Computed values

Formula & Symmetry & Case & Functional & Distance between the B-As neighbours that the load stretches most (at 0% shear strain) [Å] & Distance between the B-As neighbours that the load stretches most (at 1.4% shear strain) [Å] & Distance between the B-As neighbours that the load stretches most (at 3.5% shear strain) [Å] & Distance between the B-As neighbours that the load stretches most (at 7% shear strain) [Å] & Distance between the B-As neighbours that the load stretches most (at 10.5% shear strain) [Å] & Distance between the B-As neighbours that the load stretches most (at 14% shear strain) [Å] \\
\hline
boron arsenide (BAs) & #216 & sheared along [1-10] on (110), cell otherwise free to relax & r2SCAN & 2.072 & 2.073 & 2.073 & 2.076 & 2.080 & 2.085 \\